Relaxed structures from a DFT study of B on Ga's site next to interstitial Be in GaN (P63mc)

They can include metastable forms and reference structures, such as a clean host or a free molecule. Learned potentials proposed many of the starting structures, and made any amorphous part.

A periodic cell (BBeGa77N78, charge +2), relaxed in HSE06:
157
Lattice="11.1469 -2.7582 5.178 -1.5924 -8.2745 10.356 6.3697 -5.5163 -10.356" pbc="T T T"
N 7.901 -6.374 -8.46
Ga 6.357 -7.334 -7.77
N 9.551 -7.328 -5.971
N 6.383 -7.354 -5.823
N 12.718 -7.356 -5.829
N 4.776 -4.598 -5.814
Ga 4.784 -6.431 -5.172
Ga 7.986 -6.446 -5.225
Ga 11.119 -6.444 -5.228
Ga 6.445 -9.155 -5.135
N 9.556 -9.347 -3.378
N 7.976 -6.467 -3.265
N 11.132 -6.466 -3.268
N 6.379 -9.197 -3.208
N 12.731 -9.2 -3.21
N 15.911 -9.194 -3.23
N 4.784 -6.434 -3.214
N 3.184 -3.678 -3.211
N 6.371 -3.694 -3.22
Ga 9.555 -7.392 -2.662
Ga 7.929 -10.15 -2.57
Ga 11.184 -10.151 -2.568
Ga 4.772 -10.115 -2.586
Ga 14.335 -10.114 -2.578
Ga 6.375 -7.351 -2.588
Ga 12.733 -7.353 -2.589
Ga 15.912 -7.351 -2.591
Ga 4.775 -4.596 -2.579
Ga 7.971 -4.615 -2.606
N 6.362 -12.851 -0.654
N 9.556 -7.386 -0.7
N 4.774 -10.107 -0.637
N 7.968 -10.11 -0.642
N 11.151 -10.111 -0.64
N 14.342 -10.112 -0.628
N 3.182 -7.351 -0.625
N 12.739 -7.357 -0.639
N 6.368 -7.35 -0.635
N 4.762 -4.585 -0.594
N 7.963 -4.605 -0.645
N 11.147 -4.602 -0.648
N 3.175 -1.821 -0.611
Ga 7.962 -11.952 -0.005
Ga 4.761 -11.945 -0.007
Ga 11.169 -11.95 0
Ga 14.37 -11.949 0.005
Ga 6.365 -9.193 -0.003
Ga 9.559 -9.199 0.005
Ga 12.748 -9.19 0.007
Ga 4.775 -6.442 -0.006
Ga 7.974 -6.447 -0.019
Ga 11.142 -6.448 -0.018
Ga 14.329 -6.442 0.005
Ga 6.381 -3.678 -0.008
Ga 3.18 -3.647 -0.005
Ga 1.545 -0.891 -0.046
N 9.603 -14.648 1.896
N 4.753 -11.933 1.945
N 7.959 -11.939 1.944
N 11.166 -11.927 1.947
N 7.963 -6.434 1.941
N 11.141 -6.443 1.944
N 9.537 -3.678 1.948
N 14.341 -11.948 1.954
N 3.173 -9.194 1.952
N 6.363 -9.187 1.951
N 9.555 -9.187 1.952
N 12.746 -9.182 1.963
N 1.595 -6.437 1.978
N 4.768 -6.436 1.976
N 6.35 -3.678 1.976
N 3.181 -3.607 2.122
Ga 1.566 -4.626 2.531
Ga 4.797 -4.625 2.527
Ga 3.179 -1.585 2.454
Ga 12.746 -12.866 2.585
Ga 6.344 -12.82 2.58
Ga 9.574 -12.819 2.579
Ga 4.768 -10.106 2.589
Ga 7.961 -10.102 2.585
Ga 11.153 -10.097 2.593
Ga 14.335 -10.112 2.592
Ga 3.181 -7.38 2.596
Ga 6.384 -7.359 2.584
Ga 9.553 -7.352 2.592
Ga 12.737 -7.348 2.595
Ga 7.959 -4.601 2.595
Ga 11.128 -4.604 2.575
Ga 6.373 -1.821 2.582
Be 3.182 -3.378 3.891
N 14.316 -15.629 4.537
N 6.369 -12.867 4.529
N 9.551 -12.863 4.528
N 12.733 -12.87 4.538
N 1.588 -10.118 4.544
N 4.778 -10.114 4.544
N 7.958 -10.097 4.537
N 11.145 -10.103 4.55
N 3.187 -7.376 4.545
N 6.348 -7.32 4.539
N 9.542 -7.341 4.55
N 11.106 -4.596 4.533
N 12.743 -7.338 4.583
N 7.872 -4.586 4.55
N 1.917 -4.452 4.719
N 4.45 -4.452 4.718
Ga 12.726 -14.708 5.173
Ga 4.778 -11.96 5.178
Ga 11.142 -11.952 5.175
Ga 14.325 -11.957 5.175
Ga 7.959 -11.944 5.166
Ga 3.182 -9.227 5.187
Ga 6.364 -9.19 5.176
Ga 9.549 -9.186 5.181
Ga 12.737 -9.197 5.174
Ga 1.621 -6.483 5.201
Ga 4.75 -6.481 5.204
Ga 7.95 -6.423 5.192
Ga 11.13 -6.424 5.179
Ga 9.507 -3.67 5.174
Ga 6.291 -3.639 5.218
B 3.185 -4.221 5.576
N 12.725 -14.714 7.125
N 7.961 -11.959 7.12
N 11.139 -11.96 7.131
N 3.185 -9.205 7.141
N 6.375 -9.2 7.126
N 9.557 -9.19 7.135
N 1.588 -6.456 7.129
N 4.792 -6.457 7.132
N 7.972 -6.437 7.142
N 11.162 -6.433 7.161
Ga 9.543 -12.891 7.75
Ga 12.731 -12.88 7.766
Ga 1.585 -10.114 7.768
Ga 4.789 -10.127 7.76
Ga 7.965 -10.123 7.762
Ga 11.13 -10.129 7.766
Ga -0.017 -7.363 7.759
Ga 3.19 -7.368 7.771
Ga 6.39 -7.373 7.775
Ga 9.556 -7.359 7.783
N 4.793 -10.119 9.714
N 7.979 -10.11 9.716
N 11.171 -10.087 9.719
N 6.4 -7.353 9.723
N 3.197 -7.336 9.708
N 9.641 -7.343 9.734
Ga 7.963 -11.953 10.347
Ga 3.213 -9.171 10.312
Ga 11.145 -11.959 10.353
Ga 6.386 -9.193 10.354
Ga 9.564 -9.186 10.361
N 11.137 -11.959 12.31
N 6.37 -9.192 12.304
N 9.549 -9.193 12.307
Ga 7.957 -10.113 12.942

A periodic cell (BBeGa77N78), relaxed in HSE06:
157
Lattice="11.1469 -2.7582 5.178 -1.5924 -8.2745 10.356 6.3697 -5.5163 -10.356" pbc="T T T"
N 7.916 -6.423 -8.38
Ga 6.339 -7.358 -7.762
N 6.362 -7.355 -5.811
N 9.545 -7.366 -5.8
N 12.734 -7.359 -5.841
N 4.799 -4.589 -5.796
Ga 6.366 -9.192 -5.179
Ga 4.778 -6.431 -5.179
Ga 7.959 -6.443 -5.183
Ga 11.146 -6.442 -5.193
N 6.553 -3.549 -3.26
N 6.354 -9.176 -3.227
N 9.56 -9.222 -3.225
N 12.734 -9.213 -3.233
N 15.888 -9.207 -3.226
N 7.98 -6.466 -3.232
N 11.166 -6.463 -3.234
N 4.807 -6.369 -3.224
N 3.211 -3.643 -3.211
Ga 14.308 -10.154 -2.593
Ga 4.764 -10.099 -2.591
Ga 7.943 -10.096 -2.582
Ga 11.153 -10.142 -2.584
Ga 9.579 -7.385 -2.591
Ga 12.753 -7.374 -2.587
Ga 15.914 -7.363 -2.582
Ga 6.37 -7.342 -2.586
Ga 8.061 -4.664 -2.577
Ga 4.839 -4.507 -2.603
N 4.788 -4.551 -0.658
N 6.32 -12.843 -0.621
N 9.457 -12.719 -0.596
N 4.759 -10.095 -0.638
N 7.926 -10.051 -0.633
N 11.163 -10.119 -0.635
N 14.335 -10.125 -0.639
N 9.585 -7.379 -0.637
N 12.767 -7.359 -0.633
N 3.195 -7.335 -0.645
N 6.362 -7.33 -0.636
N 8.032 -4.68 -0.637
N 11.19 -4.617 -0.638
N 3.008 -1.821 -0.593
Ga 6.432 -3.7 -0.095
Ga 11.117 -11.962 0
Ga 14.321 -11.967 -0.017
Ga 4.732 -11.934 -0.003
Ga 7.885 -11.877 0.025
Ga 6.34 -9.161 0.004
Ga 9.562 -9.21 -0.001
Ga 12.747 -9.197 -0.001
Ga 7.989 -6.481 0.01
Ga 4.778 -6.403 -0.007
Ga 11.169 -6.449 0.004
Ga 14.348 -6.424 0.014
Ga 9.594 -3.7 -0.011
Ga 3.171 -3.637 0.004
Ga 1.487 -0.891 0.027
N 14.325 -11.933 1.938
N 3.184 -9.181 1.942
N 9.544 -3.678 1.939
N 6.369 -3.644 1.87
N 9.486 -14.671 2.022
N 4.754 -11.948 1.954
N 7.932 -11.928 1.972
N 11.141 -11.947 1.952
N 6.359 -9.184 1.957
N 9.562 -9.194 1.954
N 12.751 -9.18 1.951
N 1.612 -6.433 1.958
N 4.779 -6.422 1.952
N 7.964 -6.443 1.961
N 11.161 -6.433 1.958
N 3.177 -3.667 1.957
Ga 6.333 -1.816 2.548
Ga 6.353 -12.861 2.594
Ga 12.731 -12.876 2.555
Ga 9.534 -12.836 2.604
Ga 4.762 -10.104 2.581
Ga 7.959 -10.096 2.589
Ga 11.161 -10.109 2.587
Ga 14.349 -10.083 2.58
Ga 3.195 -7.358 2.612
Ga 6.365 -7.351 2.596
Ga 9.566 -7.355 2.591
Ga 12.761 -7.345 2.598
Ga 1.59 -4.595 2.59
Ga 4.779 -4.576 2.562
Ga 7.948 -4.589 2.56
Ga 11.128 -4.592 2.594
Ga 3.139 -1.831 2.606
N 14.298 -15.625 4.522
N 6.388 -12.877 4.544
N 12.741 -12.875 4.515
N 4.77 -10.11 4.526
N 7.981 -10.122 4.538
N 11.163 -10.115 4.541
N 9.555 -7.36 4.542
N 12.739 -7.353 4.548
N 1.589 -4.6 4.543
N 4.774 -4.605 4.524
N 7.926 -4.61 4.521
N 11.073 -4.593 4.543
N 9.57 -12.868 4.554
N 1.633 -10.1 4.582
N 3.195 -7.382 4.577
N 6.366 -7.383 4.558
Ga 6.371 -9.239 5.15
Ga 12.721 -14.705 5.174
Ga 7.982 -11.961 5.178
Ga 11.163 -11.953 5.178
Ga 4.813 -11.932 5.152
Ga 14.319 -11.935 5.167
Ga 9.57 -9.198 5.166
Ga 12.749 -9.186 5.18
Ga 7.955 -6.451 5.168
Ga 1.607 -6.438 5.188
Ga 4.777 -6.445 5.182
Ga 11.142 -6.429 5.176
Ga 3.183 -3.689 5.177
Ga 6.354 -3.679 5.167
Ga 9.5 -3.675 5.17
Ga 3.229 -9.211 5.303
N 12.739 -14.707 7.135
N 8.032 -11.994 7.13
N 11.183 -11.959 7.136
N 6.349 -9.424 7.094
N 9.591 -9.201 7.117
N 4.766 -6.476 7.137
N 7.925 -6.503 7.127
N 1.558 -6.414 7.136
N 11.138 -6.437 7.131
N 3.191 -9.193 7.295
B 5.535 -10.554 7.701
Ga 6.326 -7.458 7.746
Ga 9.613 -12.907 7.767
Ga 12.769 -12.868 7.796
Ga 8.069 -10.168 7.776
Ga 1.531 -10.083 7.827
Ga 11.181 -10.12 7.771
Ga 9.554 -7.368 7.763
Ga -0.026 -7.339 7.785
Ga 3.13 -7.31 7.824
Be 4.019 -9.669 8.649
N 5.375 -10.46 9.12
N 8.069 -10.131 9.716
N 11.18 -10.116 9.72
N 6.348 -7.389 9.691
N 9.556 -7.358 9.715
Ga 6.42 -9.237 10.258
Ga 11.169 -11.95 10.366
Ga 9.603 -9.191 10.367
Ga 3.062 -9.118 10.436
N 6.338 -9.206 12.222
N 11.115 -11.931 12.314
N 9.536 -9.179 12.314
Ga 7.936 -10.111 12.917

A periodic cell (BBeGa77N78, charge +2), relaxed in DD-r2SCAN (18.4% exact exchange):
157
Lattice="11.0986 -2.7462 5.1569 -1.5855 -8.2385 10.3138 6.342 -5.4924 -10.3138" pbc="T T T"
N 7.867 -6.346 -8.424
Ga 6.33 -7.303 -7.737
N 9.511 -7.293 -5.946
N 6.357 -7.323 -5.798
N 12.664 -7.325 -5.804
N 4.756 -4.578 -5.789
Ga 7.952 -6.417 -5.201
Ga 11.072 -6.416 -5.204
Ga 6.416 -9.116 -5.113
Ga 4.765 -6.404 -5.148
N 9.516 -9.306 -3.361
N 7.943 -6.44 -3.25
N 11.085 -6.439 -3.253
N 6.353 -9.158 -3.194
N 12.677 -9.161 -3.196
N 15.843 -9.155 -3.216
N 4.764 -6.406 -3.199
N 3.171 -3.662 -3.196
N 6.344 -3.679 -3.205
Ga 4.753 -10.072 -2.573
Ga 7.895 -10.107 -2.556
Ga 11.137 -10.108 -2.554
Ga 14.273 -10.071 -2.565
Ga 9.515 -7.362 -2.65
Ga 6.348 -7.32 -2.575
Ga 12.679 -7.322 -2.576
Ga 15.844 -7.32 -2.578
Ga 4.755 -4.576 -2.566
Ga 7.937 -4.596 -2.593
N 9.516 -7.356 -0.695
N 6.336 -12.795 -0.649
N 4.755 -10.064 -0.633
N 7.934 -10.067 -0.637
N 11.104 -10.068 -0.635
N 14.281 -10.069 -0.624
N 3.17 -7.32 -0.62
N 6.342 -7.319 -0.631
N 12.685 -7.326 -0.635
N 4.742 -4.565 -0.59
N 7.929 -4.586 -0.641
N 11.099 -4.583 -0.644
N 3.162 -1.814 -0.607
Ga 4.742 -11.894 -0.005
Ga 7.929 -11.901 -0.003
Ga 11.122 -11.899 0.002
Ga 14.308 -11.898 0.007
Ga 6.339 -9.154 0
Ga 9.519 -9.16 0.007
Ga 12.695 -9.151 0.009
Ga 4.756 -6.415 -0.003
Ga 7.941 -6.42 -0.017
Ga 11.094 -6.421 -0.016
Ga 14.268 -6.414 0.007
Ga 6.355 -3.663 -0.005
Ga 9.515 -3.664 -0.007
Ga 3.167 -3.632 0.001
Ga 1.54 -0.888 -0.044
N 9.564 -14.585 1.89
N 4.733 -11.882 1.938
N 7.925 -11.889 1.938
N 11.119 -11.876 1.941
N 14.28 -11.897 1.947
N 3.161 -9.155 1.945
N 6.337 -9.149 1.945
N 9.515 -9.148 1.945
N 7.93 -6.407 1.935
N 11.094 -6.416 1.938
N 9.498 -3.663 1.941
N 12.692 -9.143 1.957
N 1.59 -6.41 1.972
N 4.748 -6.409 1.969
N 6.324 -3.663 1.97
N 3.169 -3.592 2.113
Ga 3.167 -1.578 2.443
Ga 1.559 -4.608 2.526
Ga 4.779 -4.607 2.522
Ga 6.317 -12.765 2.572
Ga 9.535 -12.764 2.571
Ga 12.692 -12.811 2.576
Ga 4.748 -10.063 2.581
Ga 7.928 -10.059 2.577
Ga 11.106 -10.054 2.584
Ga 14.274 -10.069 2.583
Ga 3.169 -7.349 2.588
Ga 6.358 -7.329 2.575
Ga 9.513 -7.321 2.583
Ga 12.683 -7.316 2.588
Ga 7.926 -4.581 2.585
Ga 11.081 -4.584 2.566
Ga 6.347 -1.813 2.573
Be 3.17 -3.361 3.873
N 14.255 -15.562 4.52
N 6.342 -12.811 4.513
N 9.511 -12.807 4.512
N 12.679 -12.815 4.521
N 1.582 -10.075 4.527
N 4.758 -10.071 4.527
N 7.924 -10.054 4.52
N 11.098 -10.059 4.533
N 3.174 -7.344 4.528
N 6.322 -7.289 4.521
N 9.503 -7.31 4.533
N 7.84 -4.567 4.533
N 11.058 -4.577 4.516
N 12.689 -7.307 4.566
N 1.904 -4.437 4.697
N 4.438 -4.438 4.696
Ga 7.925 -11.893 5.147
Ga 12.672 -14.644 5.153
Ga 4.758 -11.908 5.16
Ga 11.095 -11.901 5.156
Ga 14.264 -11.906 5.156
Ga 3.17 -9.187 5.168
Ga 6.338 -9.151 5.157
Ga 12.683 -9.158 5.156
Ga 9.508 -9.147 5.161
Ga 1.613 -6.456 5.181
Ga 4.733 -6.454 5.183
Ga 7.918 -6.396 5.172
Ga 11.083 -6.397 5.161
Ga 9.467 -3.655 5.154
Ga 6.267 -3.624 5.198
B 3.172 -4.205 5.555
N 12.671 -14.651 7.097
N 7.928 -11.908 7.092
N 11.092 -11.909 7.103
N 3.173 -9.165 7.113
N 6.349 -9.161 7.098
N 9.517 -9.151 7.107
N 1.583 -6.428 7.101
N 4.772 -6.429 7.104
N 7.939 -6.41 7.114
N 11.114 -6.406 7.133
Ga 9.503 -12.836 7.72
Ga 12.677 -12.825 7.737
Ga 1.58 -10.072 7.74
Ga 4.77 -10.084 7.731
Ga 7.932 -10.08 7.733
Ga 11.082 -10.086 7.736
Ga -0.016 -7.331 7.729
Ga 3.177 -7.336 7.741
Ga 6.363 -7.342 7.746
Ga 9.516 -7.327 7.753
N 4.773 -10.076 9.676
N 7.945 -10.067 9.677
N 11.123 -10.045 9.681
N 3.184 -7.304 9.67
N 6.374 -7.322 9.685
N 9.599 -7.312 9.696
Ga 11.097 -11.908 10.313
Ga 6.359 -9.154 10.313
Ga 3.2 -9.132 10.271
Ga 9.523 -9.147 10.321
N 11.09 -11.908 12.261
N 6.344 -9.153 12.256
N 9.509 -9.154 12.258
Ga 7.924 -10.07 12.891

A periodic cell (BBeGa77N78), relaxed in DD-r2SCAN (18.4% exact exchange):
157
Lattice="11.0986 -2.7462 5.1569 -1.5855 -8.2385 10.3138 6.342 -5.4924 -10.3138" pbc="T T T"
N 7.883 -6.396 -8.346
Ga 6.313 -7.327 -7.731
N 6.337 -7.325 -5.789
N 9.506 -7.335 -5.777
N 12.681 -7.328 -5.818
N 4.78 -4.57 -5.774
Ga 6.341 -9.153 -5.158
Ga 4.759 -6.405 -5.158
Ga 7.927 -6.417 -5.162
Ga 11.099 -6.415 -5.172
N 9.521 -9.184 -3.212
N 12.681 -9.175 -3.221
N 15.821 -9.168 -3.214
N 6.328 -9.138 -3.215
N 7.949 -6.441 -3.22
N 11.119 -6.436 -3.221
N 4.788 -6.343 -3.212
N 3.2 -3.629 -3.199
N 6.526 -3.539 -3.249
Ga 4.745 -10.057 -2.58
Ga 7.911 -10.053 -2.571
Ga 11.107 -10.1 -2.574
Ga 14.248 -10.111 -2.583
Ga 9.54 -7.355 -2.581
Ga 6.345 -7.312 -2.576
Ga 12.7 -7.344 -2.577
Ga 15.847 -7.332 -2.572
Ga 8.029 -4.647 -2.567
Ga 4.821 -4.49 -2.594
N 4.77 -4.53 -0.657
N 6.294 -12.788 -0.619
N 9.417 -12.663 -0.594
N 4.741 -10.052 -0.636
N 11.118 -10.076 -0.633
N 14.275 -10.083 -0.638
N 7.893 -10.008 -0.632
N 3.184 -7.304 -0.644
N 6.337 -7.299 -0.634
N 9.547 -7.349 -0.636
N 12.715 -7.328 -0.631
N 8.001 -4.663 -0.636
N 11.145 -4.599 -0.636
N 2.995 -1.814 -0.591
Ga 6.409 -3.686 -0.095
Ga 4.713 -11.882 -0.004
Ga 11.072 -11.912 0
Ga 14.26 -11.918 -0.018
Ga 7.852 -11.826 0.025
Ga 9.523 -9.172 -0.002
Ga 12.694 -9.158 -0.001
Ga 6.314 -9.122 0.004
Ga 7.957 -6.456 0.01
Ga 4.76 -6.375 -0.008
Ga 11.124 -6.423 0.003
Ga 14.289 -6.398 0.013
Ga 9.556 -3.686 -0.012
Ga 3.16 -3.622 0.004
Ga 1.481 -0.887 0.027
N 4.736 -11.897 1.945
N 11.095 -11.896 1.943
N 14.265 -11.883 1.929
N 9.523 -9.155 1.945
N 3.172 -9.142 1.933
N 6.334 -9.145 1.949
N 12.699 -9.142 1.942
N 1.608 -6.406 1.949
N 4.761 -6.395 1.943
N 11.115 -6.407 1.949
N 3.166 -3.651 1.948
N 9.505 -3.663 1.93
N 6.344 -3.629 1.861
N 9.445 -14.607 2.016
N 7.899 -11.876 1.964
N 7.932 -6.416 1.953
Ga 12.678 -12.822 2.544
Ga 7.915 -4.57 2.549
Ga 6.306 -1.808 2.537
Ga 6.327 -12.806 2.583
Ga 9.494 -12.779 2.594
Ga 4.743 -10.061 2.571
Ga 7.927 -10.053 2.578
Ga 11.115 -10.066 2.576
Ga 14.29 -10.041 2.569
Ga 3.185 -7.327 2.602
Ga 6.34 -7.32 2.585
Ga 9.527 -7.324 2.579
Ga 12.709 -7.315 2.586
Ga 1.586 -4.576 2.579
Ga 4.761 -4.556 2.551
Ga 11.081 -4.573 2.584
Ga 3.127 -1.824 2.596
N 14.238 -15.558 4.503
N 6.363 -12.822 4.524
N 9.531 -12.812 4.535
N 12.689 -12.82 4.496
N 4.752 -10.067 4.507
N 7.949 -10.079 4.518
N 11.118 -10.072 4.521
N 6.341 -7.351 4.538
N 9.516 -7.329 4.522
N 12.686 -7.322 4.528
N 1.585 -4.581 4.524
N 4.756 -4.586 4.505
N 7.894 -4.591 4.501
N 11.027 -4.574 4.523
N 1.629 -10.057 4.563
N 3.184 -7.352 4.559
Ga 4.794 -11.882 5.13
Ga 14.259 -11.884 5.145
Ga 6.346 -9.199 5.127
Ga 9.532 -9.159 5.144
Ga 7.923 -6.423 5.146
Ga 6.328 -3.663 5.146
Ga 9.461 -3.659 5.148
Ga 12.668 -14.642 5.152
Ga 7.95 -11.91 5.157
Ga 11.117 -11.902 5.157
Ga 12.696 -9.147 5.159
Ga 1.603 -6.411 5.167
Ga 4.759 -6.418 5.161
Ga 11.097 -6.402 5.154
Ga 3.172 -3.674 5.156
Ga 3.218 -9.173 5.283
N 12.686 -14.644 7.105
N 7.999 -11.943 7.101
N 11.138 -11.908 7.106
N 6.328 -9.38 7.062
N 9.554 -9.162 7.087
N 7.894 -6.475 7.097
N 1.553 -6.388 7.106
N 4.749 -6.45 7.107
N 11.092 -6.41 7.101
N 3.18 -9.155 7.267
Ga 9.574 -12.852 7.735
B 5.514 -10.509 7.668
Ga 8.04 -10.124 7.744
Ga 11.136 -10.077 7.739
Ga 6.303 -7.428 7.712
Ga 9.516 -7.337 7.731
Ga 12.716 -12.813 7.765
Ga 1.525 -10.04 7.794
Ga -0.024 -7.309 7.754
Ga 3.119 -7.278 7.792
Be 4.004 -9.629 8.627
N 5.358 -10.417 9.083
N 6.323 -7.359 9.65
N 8.039 -10.089 9.675
N 11.135 -10.074 9.68
N 9.517 -7.327 9.674
Ga 6.397 -9.2 10.216
Ga 11.124 -11.899 10.324
Ga 9.566 -9.151 10.325
Ga 3.05 -9.079 10.397
N 6.313 -9.168 12.171
N 11.069 -11.88 12.263
N 9.497 -9.14 12.264
Ga 7.904 -10.068 12.864

A periodic cell (BBeGa77N78, charge +2), relaxed in r2SCAN:
157
Lattice="11.1433 -2.7573 5.1844 -1.5919 -8.2718 10.3687 6.3676 -5.5145 -10.3687" pbc="T T T"
N 7.898 -6.371 -8.47
Ga 6.356 -7.333 -7.776
N 9.55 -7.323 -5.977
N 6.382 -7.352 -5.829
N 12.715 -7.354 -5.835
N 4.776 -4.597 -5.82
Ga 4.784 -6.43 -5.175
Ga 7.985 -6.443 -5.228
Ga 11.116 -6.442 -5.231
Ga 6.443 -9.154 -5.139
N 9.554 -9.344 -3.38
N 7.974 -6.466 -3.269
N 11.13 -6.465 -3.272
N 6.378 -9.195 -3.211
N 12.729 -9.198 -3.213
N 15.907 -9.192 -3.233
N 4.783 -6.432 -3.217
N 3.184 -3.677 -3.215
N 6.37 -3.694 -3.224
Ga 9.553 -7.391 -2.663
Ga 4.772 -10.113 -2.586
Ga 7.927 -10.148 -2.57
Ga 11.182 -10.148 -2.568
Ga 14.331 -10.112 -2.578
Ga 12.73 -7.352 -2.59
Ga 6.374 -7.35 -2.588
Ga 15.908 -7.349 -2.591
Ga 4.774 -4.595 -2.579
Ga 7.969 -4.615 -2.606
N 6.361 -12.847 -0.654
N 9.554 -7.385 -0.7
N 4.774 -10.105 -0.637
N 7.966 -10.107 -0.642
N 11.149 -10.108 -0.64
N 14.338 -10.11 -0.628
N 12.737 -7.355 -0.64
N 3.182 -7.35 -0.625
N 6.367 -7.348 -0.635
N 4.762 -4.584 -0.595
N 7.962 -4.605 -0.645
N 11.144 -4.601 -0.648
N 3.175 -1.821 -0.611
Ga 4.761 -11.942 -0.004
Ga 7.961 -11.949 -0.002
Ga 11.167 -11.947 0.003
Ga 14.366 -11.946 0.008
Ga 6.364 -9.191 0
Ga 9.557 -9.197 0.008
Ga 12.746 -9.188 0.01
Ga 4.775 -6.441 -0.003
Ga 7.973 -6.445 -0.016
Ga 11.139 -6.447 -0.015
Ga 14.326 -6.44 0.008
Ga 6.38 -3.678 -0.005
Ga 9.553 -3.679 -0.006
Ga 3.18 -3.647 0.002
Ga 1.546 -0.892 -0.044
N 9.604 -14.643 1.899
N 4.752 -11.929 1.948
N 7.957 -11.937 1.947
N 11.164 -11.924 1.95
N 7.963 -6.433 1.944
N 11.139 -6.442 1.947
N 14.337 -11.945 1.957
N 3.173 -9.192 1.955
N 6.362 -9.186 1.954
N 9.554 -9.185 1.954
N 12.743 -9.18 1.966
N 1.596 -6.438 1.98
N 4.767 -6.437 1.978
N 6.351 -3.678 1.979
N 9.536 -3.678 1.951
N 3.181 -3.606 2.124
Ga 1.565 -4.627 2.539
Ga 4.799 -4.627 2.535
Ga 3.179 -1.581 2.458
Ga 12.743 -12.863 2.591
Ga 6.343 -12.815 2.586
Ga 9.573 -12.814 2.586
Ga 4.767 -10.103 2.595
Ga 7.96 -10.099 2.591
Ga 11.151 -10.095 2.599
Ga 14.331 -10.109 2.598
Ga 3.181 -7.379 2.603
Ga 6.384 -7.358 2.589
Ga 9.551 -7.351 2.598
Ga 12.735 -7.346 2.602
Ga 7.958 -4.6 2.601
Ga 11.125 -4.603 2.581
Ga 6.373 -1.821 2.588
Be 3.182 -3.375 3.895
N 14.313 -15.624 4.544
N 6.368 -12.863 4.536
N 9.55 -12.858 4.535
N 12.73 -12.867 4.544
N 1.589 -10.116 4.55
N 4.778 -10.112 4.55
N 7.956 -10.094 4.543
N 6.348 -7.319 4.544
N 11.103 -4.596 4.539
N 11.143 -10.1 4.556
N 3.187 -7.374 4.551
N 9.541 -7.34 4.556
N 12.74 -7.337 4.588
N 7.872 -4.585 4.556
N 1.913 -4.453 4.724
N 4.455 -4.454 4.724
Ga 12.723 -14.704 5.182
Ga 4.777 -11.956 5.188
Ga 14.321 -11.954 5.185
Ga 7.957 -11.94 5.175
Ga 11.14 -11.949 5.184
Ga 3.182 -9.224 5.197
Ga 6.363 -9.188 5.186
Ga 9.547 -9.184 5.19
Ga 12.734 -9.195 5.183
Ga 1.62 -6.481 5.21
Ga 4.752 -6.479 5.212
Ga 7.95 -6.422 5.201
Ga 11.128 -6.423 5.188
Ga 9.505 -3.67 5.183
Ga 6.291 -3.639 5.227
B 3.185 -4.219 5.585
N 12.723 -14.71 7.134
N 7.96 -11.956 7.129
N 11.137 -11.957 7.14
N 6.374 -9.198 7.135
N 9.555 -9.188 7.144
N 1.588 -6.454 7.138
N 4.792 -6.456 7.142
N 3.185 -9.203 7.15
N 7.971 -6.436 7.151
N 11.158 -6.431 7.17
Ga 9.541 -12.887 7.762
Ga 12.728 -12.876 7.779
Ga 1.586 -10.112 7.782
Ga 4.789 -10.125 7.773
Ga 7.964 -10.121 7.775
Ga 11.127 -10.127 7.778
Ga -0.016 -7.361 7.771
Ga 3.19 -7.366 7.783
Ga 6.389 -7.372 7.788
Ga 9.554 -7.358 7.796
N 4.793 -10.116 9.727
N 7.978 -10.108 9.728
N 11.167 -10.086 9.732
N 6.4 -7.352 9.736
N 3.197 -7.334 9.72
N 9.638 -7.341 9.747
Ga 3.213 -9.169 10.327
Ga 11.143 -11.956 10.37
Ga 6.385 -9.191 10.37
Ga 9.561 -9.184 10.377
N 11.134 -11.957 12.326
N 6.369 -9.19 12.32
N 9.547 -9.191 12.323
Ga 7.956 -10.111 12.961
